DFT results

Task: estimate the HSE06+BSE result for gamma-silicon nitride (+2.4% uniaxial deformation along [001], cell otherwise fixed).
Answer: refractive index at 589 nm with excitons 2.277
In the lab, unstrained Si3N4 (amorphous) shows a refractive index of 2.05.

Task: estimate the LDA result for niobium ruthenium arsenide (NbRuAs) [F-43m].
Answer: Poisson's ratio (Hill average) 0.345, longitudinal speed of sound in a polycrystal 5.923 km/s, transverse speed of sound in a polycrystal 2.880 km/s and elastic Debye temperature 375.8 K

Task: estimate the r2SCAN result for Mg2Ga3AlO8 [R3m] (-0.75% biaxial strain in the (0001) plane).
Answer: energy relative to the unstrained cell 1.472 meV/atom and mean in-plane stress, positive in tension -3.165 GPa

Q: What does vdW-DF3-opt1 give for ordered BeMgS0.5Te1.5 [P-4m2]?
A: The formation energy is -0.7 eV/atom.

Task: estimate the LDA result for Cs3Au2I [Immm] (-3% uniaxial strain along [001]).
Answer: theoretical band gap 2.7 eV

Q: What does LMBJ give for barium triselenide (BaSe3) [Aea2]?
A: The hole mass (harmonic mean over directions) is 0.823 m_e.

Task: estimate the r2SCAN+rVV10 result for ordered Cd0.25Zn0.75Se0.25Te0.75 [Pmm2] (in the unit cell of MgZn3SeTe3).
Answer: theoretical smallest direct gap 1.527 eV

Task: estimate the N12 result for beryllium cadmium oxide (BeCdO2) [Pmc2_1].
Answer: lowest optical phonon at the zone centre (negative if imaginary) 81.73 cm⁻¹, mean electronic relative permittivity 4.460 and long-wavelength refractive index (mean over directions) 2.112

Q: What does GFN1-xTB (tight binding) give for ordered Sn0.6Si0.3Ge0.1 [R3m]?
A: The lowest optical phonon at the zone centre (negative if imaginary) is 17.77 cm⁻¹.

Task: estimate the PET-MAD-S 1.6 (machine-learned potential) result for rubidium silver indium fluoride (RbAgInF6) [C2].
Answer: formation energy -2.3 eV/atom

Q: What does HSE06 give for Pd2In3 intermetallic [P-3m1] (uniaxially strained by +1.2% along [0001])?
A: The theoretical band gap is 0.0 eV.

Q: What does HSE06 give for WTiSi3C5 [P3m1] (-0.8% uniaxial strain along [11-20])?
A: The theoretical band gap is 0.0 eV.

Q: What does r2SCAN give for MoWAl [I4mm]?
A: The phonon-limited resistivity at 300 K is 48 μΩ cm.

Task: estimate the r2SCAN+D3(BJ) result for rubidium hexachlorozirconate (Rb2ZrCl6) [R-3] ((11-20)-plane biaxial strain: +3.6%) (remark: without LO-TO splitting).
Answer: highest zone-center phonon frequency 326 cm-1

Task: estimate the LDA result for Ba4N2HBr [R-3m] (remark: doubtful: it includes the strain energy of another functional's geometry).
Answer: formation energy -1.1 eV/atom

Task: estimate the PBEsol result for zirconium magnesium silicide (ZrMgSi) [P-6m2] (in the unit cell of ZrZnSi).
Answer: theoretical band gap 0.0 eV